Formula	Space group	System	Theory	Remark	Result	experimental value
tetragonal CaPb2Te3	I4/mmm	-	SevenNet-l3i5 (machine-learned potential)	-	Voigt–Reuss–Hill shear modulus 19.16 GPa; aggregate Young's modulus Y (VRH) 48.39 GPa; C11 59.90 GPa; C12 34.44 GPa; C13 8.27 GPa; C33 84.29 GPa	-
rhombohedral NaLi5S6	R32	-	SevenNet-0 (machine-learned potential)	without LO-TO splitting	ω_max(Γ) 498 cm^-1	-
C8H8N2O2	C2/c	-	HSE06+D3(BJ)	-	computed E_gap 3.62 eV	-
cubic Ni	Pm-3n	-	DFT-LDA	-	DOS near EF (about ±0.2 eV) 2.040 states/eV per atom; DOS spin polarization near EF -70.18 %; maximum spin magnetic moment on a single atom 0.537 Bohr magnetons	Ni (fcc, Fm-3m): ordered moment = 0.6 μB (for Ni, 0 K, neutron diffraction)
Be4Zn2Se5Te	P3m1	+0.5% biaxial strain in the (0001) plane	GW (G₀W₀@HSE06)	-	computed minimum direct energy gap 3.476 eV	-
Ti3Pt2NiSi3	Imm2	-	SCAN+rVV10	-	computed E_gap 0.98 eV	-
monoclinic KHSe	Cc	-	PET-OMAD-S (machine-learned potential)	-	lowest q = 0 optical phonon frequency ν_opt (minus sign if imaginary) 33.72 cm^-1	-
trigonal ReWSe4	P-3m1	-	rev-vdW-DF2	-	V/N 20.3 A^3/atom	-
monoclinic In4AlP3SbAs	Cc	P1 configuration, 100% heteroatomic pairs	vdW-DF2	doubtful: it includes the strain energy of another functional's geometry	formation energy -0.21 eV per atom	-
triclinic CuV2O6	P-1	-	HSE06 hybrid DFT	doubtful	mh* (harmonic average over directions) 2.767 m0	-
Nb7Pt	I4/mmm	-	SOGGA11	doubtful: it includes the strain energy of another functional's geometry	formation energy -0.22 eV per atom	-
monoclinic TaNb2Ru8Co	Cm	-1% (001) biaxial strain	r2SCAN meta-GGA	-	longest Ru–neighbour distance in the first coordination sphere 2.784 Å; strain along the (001) plane normal 0.681 %	-
orthorhombic MoP2	Cmc2_1	under 12 GPa pressure	r2SCAN+rVV10	-	DOS near EF (about ±0.2 eV) 0.147 states/eV per atom	-
Cs2CuAuC4	P4/mmm	-	r2SCAN meta-GGA	-	crystal density 4.108 g/cc; average nearest-neighbor distance 1.955 Å; a-axis length 4.793 Å; lattice constant c 10.11 Å; average Cs-site bond length (8 nearest neighbors) 3.447 Å	-
cubic NaBaPbNbO6	F-43m	-	MACE-MPA-0 (machine-learned potential)	-	longitudinal sound velocity vl (polycrystalline) 5.813 km s⁻¹; isotropic aggregate VS 3.142 km s⁻¹; Debye temperature ΘD from the average sound velocity 425.4 K	-
Ca3In2Ge4	C2/m	-	SevenNet-0 (machine-learned potential)	-	formation energy -0.46 eV per atom	-
orthorhombic Y2SbTe	Imma	-	MACE-MPA-0 (machine-learned potential)	-	formation energy -1.30 eV per atom	-
Nb3VPt8	Immm	-	r2SCAN meta-GGA	-	DOS near EF (about ±0.4 eV) 0.483 states/eV per atom	-
V2CAs2	R-3m	-	r2SCAN+D3(BJ)	-	V/N 14.6 A^3/atom	-
rhombohedral BaPtGe2	R-3m	-	MACE-MPA-0 (machine-learned potential)	-	C44 35.19 GPa; isotropic Poisson ratio (VRH) 0.338; longitudinal sound velocity vl (polycrystalline) 3.494 km s⁻¹; isotropic aggregate VS 1.728 km s⁻¹; Debye temperature ΘD from the average sound velocity 199.4 K	-
PdHgCu3	C2/c	-	HSE06 hybrid DFT	doubtful: it includes the strain energy of another functional's geometry	formation energy -0.11 eV per atom	-
CuZnInSe3	Cm	-	PBEsol0	-	computed minimum direct energy gap 1.513 eV	-
tetragonal TiSiP	P4/nmm	uniaxial strain ∥ [110]: +1%	r2SCAN meta-GGA	-	computed E_gap 0.00 eV	-
cubic Ba4Al6O12Te	I-43m	lattice parameters set to Sr4Al6O12Te values	mBJ	doubtful	mh* (harmonic average over directions) 3.402 m0	-
tetragonal Y3Sc2In2N7	I4/mmm	-	r2SCAN meta-GGA	-	mh* (harmonic average over directions) 0.406 m0	-
rhombohedral SrReF6	R-3	-	DFT-LDA	doubtful: it includes the strain energy of another functional's geometry	formation energy -2.87 eV per atom	-
monoclinic LuNbSe4	C2/c	-1% (001) biaxial strain	r2SCAN meta-GGA	-	DOS near EF (about ±0.4 eV) 0.088 states/eV per atom; strain energy per atom 1.670 meV per atom; avg. in-plane stress (+ = tension) -0.981 GPa	-
tetragonal K5PdAgO2	P4/mmm	uniaxial strain ∥ [001]: +2%	MACE-MPA-0 (machine-learned potential)	-	strain energy per atom 1.606 meV per atom; applied uniaxial stress (σ > 0 for tension) 0.787 GPa	-
cubic ZrRuFeSn	F-43m	-	BLYP	-	computed E_gap 0.00 eV	-
tetragonal Pt3Ni4Cu	I4/mmm	under 10 GPa pressure	r2SCAN meta-GGA	-	magnetic moment 0.50 Bohr magnetons per atom	-
cubic LiMgCoPb	F-43m	lattice parameters set to LiMgPtPb values	AM05	-	DOS near EF (about ±0.2 eV) 0.797 states/eV per atom; average Fermi velocity 3.821 10⁵ m/s; DOS spin polarization near EF -36.19 %; maximum spin magnetic moment on a single atom 0.623 Bohr magnetons	-
monoclinic Zn2MoO4	C2/c	uniaxial strain ∥ [010]: +2.4%	DFT (PBEsol)	-	computed minimum direct energy gap 0.640 eV	-